First-principles data

Calculations on LuMoN3 [Ama2] with r²SCAN yield an enthalpy of formation of -1.06 eV/atom. With PET-OMAD-S (machine-learned potential), we obtain for ordered KAgSe0.5Te0.5 [P-6m2] (remark: without LO-TO splitting) an ω_max(Γ) of 174 cm^-1. Calculations on PdZn2 intermetallic [P4/mmm] with GGA-PBEsol yield a G_VRH of 29.82 GPa, an isotropic Young's modulus in the Voigt–Reuss–Hill (VRH) scheme of 81.87 GPa, a maximum zone-centre phonon frequency ω_max of the modelled cell of 281.8 cm^-1, a Poisson's ratio (Hill) of 0.372, a speed of sound (longitudinal, polycrystalline) of 4.350 km/s and a polycrystalline transverse sound velocity of 1.961 km/s. With r²SCAN, we obtain for the aluminum rhodium fluoride AlRhF6 [R-3] a theoretical density of 4.567 g/cm^3, a mean nearest-neighbour distance of 1.828 Å, a cell parameter a of 4.841 Å, a unit-cell parameter c of 13.11 Å, an average bond length from Rh to its 6 closest atoms of 1.984 Å and an average bond length from Al to its 6 closest atoms of 1.806 Å. Calculations on CaLa2CuAl3Ge2 [Amm2] with GGA-PBEsol yield a Debye temperature derived from elastic moduli of 343.2 K. With r2SCAN+rVV10, we obtain for CoNiZn2 intermetallic [P4/mmm] a density of states within about 0.2 eV of the Fermi energy of 0.316 states/eV per atom, a mean carrier speed at the Fermi energy of 5.871 10⁵ m/s, a spin polarization around the Fermi energy of -9.62 % and a largest atomic spin magnetic moment of 1.636 μB. Calculations on the lanthanum iron zinc oxide La2FeZnO6 [R-3] (pressure: 5 GPa) with GGA-PBEsol yield a net magnetic moment μ of 0.20 μB/atom. Calculations on CrAg3S4 [P-43m] with PET-OMat-S (machine-learned potential) yield a speed of sound (longitudinal, polycrystalline) of 2.941 km/s, a polycrystalline transverse sound velocity of 1.481 km/s and a Debye temperature derived from elastic moduli of 163.4 K. With r²SCAN, we obtain for Zr5Ir [Cmmm] (on the lattice of Nb5Ir) a lowest zone-center optical phonon frequency (negative if imaginary) of 127.8 cm^-1. With evGW0@PBEsol, we obtain for ordered CsNa0.5Li0.5ZnSe2 [C222] a theoretical direct band gap of 3.084 eV. With HSE, we obtain for titanite-type CaGe2O5 [C2/c] a theoretical energy band gap of 4.64 eV. Calculations on ordered PbGe0.25Sn0.75 [P2] with LDA yield an enthalpy of formation of 0.15 eV/atom. Calculations on Mn3Co intermetallic [Pm-3m] with r²SCAN (remark: doubtful) yield a density of states within about 0.2 eV of the Fermi energy of 1.282 states/eV per atom, a mean carrier speed at the Fermi energy of 3.042 10⁵ m/s, a G_VRH of 145.8 GPa, an isotropic Young's modulus in the Voigt–Reuss–Hill (VRH) scheme of 377.7 GPa, an elastic constant C11 of 401.4 GPa and an elastic constant C12 of 261.4 GPa. With r²SCAN, we obtain for ordered Ca0.2Sr0.8 [R-3m] a volume of 53.2 A^3/atom. With SevenNet-l3i5 (machine-learned potential), we obtain for ordered In0.75Ga0.25P0.25Sb0.75 [Pm] ([001]–[010] shear strain: +1.5%) (remark: without LO-TO splitting) an ω_max(Γ) of 295 cm^-1. With GGA-PBEsol, we obtain for HgBe3S2Te2 [R3m] a density of states within about 0.2 eV of the Fermi energy of 0.190 states/eV per atom. With BEEF-vdW, we obtain for MgHfIrRh [F-43m] a Debye temperature derived from elastic moduli of 309.1 K. With SCAN+rVV10, we obtain for MoPt2-type WPt2 a density of states within about 0.2 eV of the Fermi energy of 0.492 states/eV per atom and a mean carrier speed at the Fermi energy of 6.346 10⁵ m/s. With MS0, we obtain for ordered Sc0.2Ga0.8N [I-4m2] a volume of 12.0 A^3/atom. Calculations on Ba10CaLa intermetallic [I4/mmm] (+2% biaxial strain parallel to (100), zero out-of-plane strain) with MACE-MPA-0 (machine-learned potential) (remark: without LO-TO splitting) yield an ω_max(Γ) of 106 cm^-1. With optB86b-vdW, we obtain for the radium calcium oxide Ra3CaO4 [Cmmm] an enthalpy of formation of -2.61 eV/atom. Calculations on the barium lithium silver antimonide Ba4Li3AgSb4 [Imm2] with TASK yield a hole conductivity effective mass (directional harmonic mean) of 0.292 m₀. Calculations on the titanium tin carbide Ti3SnC [Pm-3m] with optB88-vdW (remark: doubtful: it includes the strain energy of another functional's geometry) yield an enthalpy of formation of -0.63 eV/atom. Calculations on ZnTeO4 [P2/c] with HSE yield a volume of 11.2 A^3/atom.